Calculated properties

Crystal & Case & Method & Remark & Mean nearest-neighbor distance of O [Å] & Shortest nearest-neighbor distance of O [Å] & Longest nearest-neighbor distance of O [Å] & Displacement of O from the lattice site [Å] & Mean nearest-neighbor distance of the replaced atom in the undoped host [Å] \\
\hline
heavily oxygen-doped AlN (P63mc, 2.78% of the nitrogen replaced, 1.3×10²¹ dopant atoms/cm³) & ordered doping, neutral 3m-symmetry centers, lattice parameters constrained to those of the undoped r2SCAN crystal & r2SCAN & not checked against measurements & 1.944 & 1.942 & 1.945 & 0.04 & 1.891 \\